PBEsol run on YInSe₃ (P2₁/m) finished: reciprocal of the direction-averaged inverse hole effective mass = 0.398 m_e, G_VRH = 9.71 GPa, Hill Young's modulus EH = 25.84 GPa, Poisson's ratio (Voigt–Reuss–Hill average) = 0.330, vL (polycrystal) = 2.768 km/s
PBEsol+D3 run on InSbSe (Pm), free-standing 2D crystal, 2 layers finished: reciprocal of the direction-averaged inverse hole effective mass = 1.710 m_e
PBEsol run on MgPb7SeS7 (Cm) finished: reciprocal of the direction-averaged inverse hole effective mass = 0.262 m_e, energy of mixing ΔE_mix (reference states: MgPb₇Se₈ and MgPb₇S₈, both in space group C2/m) = 2.631 meV per atom
GAM run on Pb₂Cd₂S₃Te (Cm) finished: reciprocal of the direction-averaged inverse hole effective mass = 0.572 m_e
r2SCAN+D3(BJ) run on CdAlCl₄ (P1̄) (remark: doubtful) finished: reciprocal of the direction-averaged inverse hole effective mass = 2.652 m_e
vdW-DF3-opt2 run on Y₂ScInN₄ (Pmm2) finished: reciprocal of the direction-averaged inverse hole effective mass = 0.369 m_e
rVV10 run on silicon phosphide (R3m) (remark: doubtful: the gap is so narrow that the bands may be inverted) finished: reciprocal of the direction-averaged inverse hole effective mass = 0.376 m_e
vdW-DF3-opt2 run on SrO₄Cl₂ (Ccce), free-standing 2D crystal, 1 layer (remark: doubtful) finished: reciprocal of the direction-averaged inverse hole effective mass = 3.265 m_e